Computed values

formula, case, theory, smallest bond length d(N–H) [Å], maximum N–H bond length [Å], nitrogen–silicon bond length [Å], N–Sn bond length to the adsorbate [Å], r(H···N) of the shortest donated H-bond [Å]
(0001) surface of β-Si3N4 with NH2 and NH coverages of 6.0 and 6.0 nm⁻², "surface N atom (bonded to 2 H and Si, and to Sn of the adsorbate; donating 2 H bonds to N; 0.1 Å below the adsorbate-free surface's top heavy atom) beside intact adsorbed SnCl4, surface concentration Γ = 0.67 nm⁻²", r2SCAN+rVV10, 1.03, 1.05, 1.81, 2.15, 1.81